Computed values

| Crystal | Case | Theory | Remark | Result |
|---|---|---|---|---|
| a-Si0.4N0.4O0.2 | chlorine incorporated on the nitrogen site (ClN), mean over sites, Fermi level at the valence band's top, against Cl2 molecules and N2 molecules | HSE06 | this method failed its lab check in oxides; a learned potential made the glass; a lower structure may be missing | formation energy (charge +2) -0.33 eV; formation energy (charge 0) 3.56 eV; formation energy (charge -1) 7.20 eV |
| a-O0.6667Hf0.1667Si0.1667 | interstitial chlorine atom (Cl_i), mean over sites, Fermi level at the valence band's top, against Cl2 molecules | r2SCAN | the same calculation in HSE06 failed its lab check; a learned potential made the glass | formation energy (charge +1) -0.20 eV; formation energy (charge 0) 0.67 eV; formation energy (charge -1) 1.17 eV |
| a-O0.6La0.4 | interstitial fluorine atom (F_i), mean over sites, Fermi level at the valence band's top, against F2 molecules | HSE06 | this method failed its lab check; a learned potential made the glass | formation energy (charge 0) -2.44 eV; formation energy (charge -1) -1.68 eV |
| a-O0.6667Ti0.3333 | cerium incorporated on the titanium site (CeTi), mean over sites, Fermi level at the valence band's top, against fcc Ce and ω-Ti | r2SCAN | the same calculation in HSE06 failed its lab check; a learned potential made the glass | formation energy (charge +1) -0.48 eV; formation energy (charge 0) -0.12 eV; formation energy (charge -1) 2.39 eV |
| amorphous TeO2 | N on O's site, mean over sites, Fermi level at the valence band's top, against N2 molecules and O2 molecules | r2SCAN | the same calculation in HSE06 failed its lab check; a learned potential made the glass | formation energy (charge +1) 2.96 eV; formation energy (charge 0) 4.40 eV; formation energy (charge -1) 5.04 eV |
| a-O0.6Zn0.2Sn0.2 | hydrogen incorporated on the oxygen site (HO), mean over sites, Fermi level at the valence band's top, against H2 molecules and O2 molecules | HSE06 | this method failed its lab check; a learned potential made the glass; the carrier often lies away from the defect | formation energy (charge -1) 6.24 eV |
| a-O0.6667Zr0.3333 | scandium incorporated on the zirconium site (ScZr), mean over sites, Fermi level at the valence band's top, against hcp Sc and ω-Zr | r2SCAN | the same calculation in HSE06 failed its lab check; a learned potential made the glass | formation energy (charge 0) 2.32 eV; formation energy (charge -1) 2.69 eV |
| amorphous InGaZnO4 | O vacancy, mean over sites, Fermi level at the valence band's top, against O2 molecules | r2SCAN | the same calculation in HSE06 failed its lab check; a learned potential made the glass; only 4 of 12 sites gave a value | formation energy (charge +1) 1.91 eV |